Simulation summary

Q: What does DFT-HSE06 give for a (110)-oriented Zn₅Sc₄Sr surface (P4/mmm) (9.6 Å film)?
A: The calculated band gap is 0.0 eV.